First-principles data

PBEsol run on MnMg3O4 in #12, aluminum at the manganese position, 1 in 6 finished: lattice constant a = 9.993 Å, lattice constant b = 2.995 Å, lattice constant c = 5.218 Å, mean distance from the doped site to its 6 nearest neighbours = 1.982 Å, change in volume per atom = -0.758 %
PBEsol run on SnGeSb2Te5 in Cm finished: lattice constant a = 13.49 Å, lattice constant b = 6.100 Å, lattice constant c = 9.490 Å, density = 6.371 g/cm³, mean distance to the nearest neighbour = 2.905 Å, β of the conventional cell = 134.3 ° [measured: SnGeSb2Te5 (trigonal, P-3m1): density 6.46 g/cm³ (X-ray density)]
r2SCAN run on Bi2FeAlO6 in R3, Sn substituting for Bi (site 2 of 2), 1 in 8 (remark: not the ground state) finished: lattice constant a = 5.466 Å, lattice constant c = 13.58 Å, mean distance from the doped site to its 6 nearest neighbours = 2.166 Å, change in volume per atom = -1.034 %
PBEsol run on ZnRbBr3 in #194 finished: lattice constant a = 7.345 Å, lattice constant c = 6.307 Å, density = 4.402 g/cm³, mean distance to the nearest neighbour = 2.815 Å, shortest distance between two atoms = 2.600 Å
r2SCAN+rVV10 run on PbSb2Te4 in #166 finished: lattice constant a = 4.367 Å, lattice constant c = 42.40 Å [measured: a = 4.351, c = 41.712 Å (trigonal)]
PBE+D3(BJ) run on MoW2S4Se2 in #8 finished: lattice constant a = 12.45 Å, lattice constant b = 3.198 Å, lattice constant c = 9.634 Å
r2SCAN run on InAl2P2As in Imm2 finished: lattice constant a = 4.022 Å, lattice constant b = 4.005 Å, lattice constant c = 17.07 Å, density = 3.691 g/cm³, mean distance to the nearest neighbour = 2.427 Å, mean distance from In to its 4 nearest neighbours = 2.567 Å
r2SCAN run on NbTa2C3 in #164 finished: lattice constant a = 3.163 Å, lattice constant c = 7.746 Å
PBE run on zirconium mononitride in #139, hafnium at the zirconium position, under +3% of biaxial strain in the (001) plane, 1 in 16 finished: lattice constant a = 3.348 Å, lattice constant c = 4.537 Å, mean distance from the doped site to its 6 nearest neighbours = 2.291 Å, change in volume per atom = -0.093 %
PBEsol run on MoSiC2 in #156, iron at the molybdenum position (site 1 of 2), 1 in 8 finished: lattice constant a = 3.081 Å, lattice constant c = 10.89 Å, mean distance from the doped site to its 4 nearest neighbours = 1.890 Å, change in volume per atom = -1.597 %
PBE+D3(BJ) run on ordered WSe1.5S0.5 in #8 finished: lattice constant a = 11.26 Å, lattice constant b = 6.501 Å, lattice constant c = 7.345 Å, density = 9.116 g/cm³, mean distance to the nearest neighbour = 2.470 Å, β of the conventional cell = 120.4 °
PBEsol run on Ge5Si9 in #160, aluminum at the germanium position (site 5 of 5), 1 in 15 finished: lattice constant a = 3.895 Å, lattice constant c = 66.98 Å, mean distance from the doped site to its 4 nearest neighbours = 2.436 Å, change in volume per atom = 0.165 %
PBEsol run on ordered Cd0.5Hg0.5S0.5Se0.5 in #160, indium at the mercury position, under -1.5% of biaxial strain in the (0001) plane (on the ordered crystal's own axes), 1 in 7 finished: lattice constant a = 4.174 Å, lattice constant c = 21.06 Å, mean distance from the doped site to its 4 nearest neighbours = 2.528 Å, change in volume per atom = 0.406 %
PBEsol run on AlBN2, 2D form finished: lattice constant a = 2.848 Å, mean distance to the nearest neighbour = 1.535 Å, height between the outermost atoms = 0.000 Å, mean distance from B to its 3 nearest neighbours = 1.507 Å, mean distance from Al to its 3 nearest neighbours = 1.759 Å
PBEsol run on ordered In0.75Ga0.25N in #215 finished: lattice constant a = 4.864 Å
PBE run on Pb4S3Se in R-3m, P substituting for S (site 2 of 2), 1 in 12 finished: lattice constant a = 4.265 Å, lattice constant c = 42.04 Å, mean distance from the doped site to its 6 nearest neighbours = 2.936 Å, change in volume per atom = -0.797 %
PBEsol run on delta-tungsten mononitride in #187 finished: lattice constant a = 2.845 Å, lattice constant c = 2.876 Å [measured: a = 2.893, c = 2.826 Å (delta, hexagonal)]
PBEsol run on MoTa in #65, scandium at the tantalum position, 1 in 16 finished: lattice constant a = 3.202 Å, lattice constant b = 4.627 Å, lattice constant c = 4.431 Å, mean distance from the doped site to its 8 nearest neighbours = 2.800 Å, change in volume per atom = 0.347 %
PBEsol run on Si4C3Ge in #8 finished: lattice constant a = 12.32 Å, lattice constant b = 3.194 Å, lattice constant c = 5.763 Å, density = 3.650 g/cm³, mean distance to the nearest neighbour = 1.957 Å, β of the conventional cell = 117.5 °
LDA run on ordered Sn0.375Si0.125Ge0.5 in #215, aluminum at the tin position, 1 in 12 finished: lattice constant a = 5.891 Å, mean distance from the doped site to its 4 nearest neighbours = 2.464 Å, change in volume per atom = -1.240 %
PBE run on ZnNa2GeO4 in #12 finished: lattice constant a = 10.90 Å, lattice constant b = 3.029 Å, lattice constant c = 5.326 Å
rVV10 run on α-tin(II) sulfide, bromine at the sulfur position, under +2.4% of biaxial strain in the (100) plane, 1 in 16 finished: lattice constant a = 11.42 Å, lattice constant b = 4.162 Å, lattice constant c = 4.541 Å, mean distance from the doped site to its 3 nearest neighbours = 3.080 Å, change in volume per atom = 0.751 %
PBEsol run on GaInO3 in #8 finished: lattice constant a = 12.52 Å, lattice constant b = 3.230 Å, lattice constant c = 6.025 Å, density = 6.418 g/cm³, mean distance to the nearest neighbour = 1.944 Å, β of the conventional cell = 98.96 °
r2SCAN run on wurtzite boron nitride finished: lattice constant a = 2.544 Å, lattice constant c = 4.208 Å, density = 3.495 g/cm³, mean distance to the nearest neighbour = 1.561 Å, mean distance from B to its 4 nearest neighbours = 1.565 Å [measured: a = 2.55 Å (wurtzite, 300 K), density 3.48 g/cm³ (wurtzite, 300 K)]